Simulation summary

Si44O66 model of amorphous SiOₓ with x = 1.5, one H2O molecule, bottleneck geometry for a single cell: centre to nearest atom of the empty glass 2.29 Å, ring composition 7 Si and 5 O, shortest guest–glass separation H···O 1.67 Å by transition-state theory on r²SCAN+rVV10 (remark: not checked against measurements; the glass is a bond-switching model; uncertain by an order of magnitude or more; a real film may be far more permeable) → log_10 of the 200 °C dilute-gas permeability through that cell, expressed in mol s⁻¹ m⁻¹ Pa⁻¹ -18.9, log_10 of the 400 °C dilute-gas permeability through that cell, expressed in mol s⁻¹ m⁻¹ Pa⁻¹ -17.9, log_10 of the 900 °C dilute-gas permeability through that cell, expressed in mol s⁻¹ m⁻¹ Pa⁻¹ -16.8